DFT results

According to GGA-PBE, HfV₃Si₃Ge (Pm, #6) has a density of states N(E) averaged over approximately EF ± 0.2 eV of 0.848 states/eV per atom, a degree of spin polarisation around EF of 14.97 % and a largest local spin magnetic moment μ_spin of 0.582 μ_B.
At the GGA-PBEsol level, InAl2P3 (P3m1) (-1.2% biaxial strain in the (0001) plane) shows a cell parameter a of 3.914 Å, a c-axis lattice parameter of 9.786 Å, a crystallographic density Dx of 3.348 g/cm³, an average nearest-neighbour interatomic distance of 2.383 Å, a minimum distance from Al to its nearest neighbors of 2.349 Å and a d_max from Al to its first coordination shell of 2.385 Å.
At the DFT-LDA level, BiSb (bismuth antimonide) (Fm-3m, #225) shows a volume per atom of 30.7 Å^3/atom.
At the rev-vdW-DF2 level, Zr₂WVN₄ (Cm, #8) shows a formation energy of -1.19 eV per atom.